According to MACE-MPA-0 (machine-learned potential), tetragonal CuGa3P2S2 (P-4m2) has a Hill-averaged shear modulus G_H of 33.06 GPa, a Hill Young's modulus E_H of 86.23 GPa, an elastic stiffness c11 of 134.2 GPa, an elastic stiffness c12 of 33.88 GPa, an elastic stiffness c13 of 58.28 GPa and an elastic stiffness c33 of 93.38 GPa.